Simulation summary

Within r2SCAN+rVV10, 1T-NbTe2 (spin-unpolarized) is found to have a density of 7.11 g/cm³ and a states at Fermi level of 0.654 per eV per atom. Measurements on NbTe2 (hexagonal) find a density of 7.6 g/cm³ (298 K).

Within r2SCAN+rVV10, WSe5 (tungsten selenide) (P-3) is found to have a density of 6.55 g/cm³, an energy above competing phases of 75 meV/atom and a cohesive energy of 3.88 eV/atom.

Within r2SCAN+rVV10, NbRuSe4 (P2/m) is found to have a density of 6.69 g/cm³, a cohesive energy of 4.67 eV/atom and a states at Fermi level of 0.465 per eV per atom.

Within DFT-r2SCAN, Cu2HfO4 (P-1) is found to have a density of 8.05 g/cm³, an energy above competing phases of 43 meV/atom and a cohesive energy of 5.67 eV/atom.

NdMnN2 (neodymium manganese nitride) (Pmmn) was studied in DFT-r2SCAN, where its density equals 7.33 g/cm³ and its energy above competing phases equals -27 meV/atom.

Within r2SCAN+U+rVV10, Cs3MnBr5 (I4/mcm) is found to have a density of 4.10 g/cm³ and an energy above competing phases of 13 meV/atom. In experiments on Cs3MnBr5 (I4/mcm), the density is 3.95 g/cm³ (Cs3CoCl5 type, X-ray density, X-ray powder diffraction).

Within r2SCAN+U+rVV10, VAsO4F (P2_12_12_1) is found to have a density of 3.45 g/cm³ and an energy above competing phases of 68 meV/atom.

Within r2SCAN+rVV10, VSb2Se7 (P-1) is found to have a density of 5.32 g/cm³, an energy above competing phases of 86 meV/atom and a cohesive energy of 3.26 eV/atom.

Y2MgO4 (yttrium magnesium oxide) (Pbca) was studied in DFT-r2SCAN, where its density equals 4.94 g/cm³, its energy above competing phases equals 174 meV/atom and its cohesive energy equals 6.49 eV/atom.

Within DFT-r2SCAN, ZrCoPd2 (P4/mmm) is found to have a density of 9.99 g/cm³, an energy above competing phases of 145 meV/atom, a cohesive energy of 5.15 eV/atom and a states at Fermi level of 0.42 per eV per atom.

Within DFT-r2SCAN, W2Mn intermetallic (P4/nmm) is found to have a density of 15.56 g/cm³, a cohesive energy of 6.27 eV/atom and a states at Fermi level of 0.84 per eV per atom.

Within r2SCAN+rVV10, NbAgSiS4 (Pmma) is found to have a density of 4.36 g/cm³, an energy above competing phases of 128 meV/atom, a cohesive energy of 4.60 eV/atom and a states at Fermi level of 0.19 per eV per atom.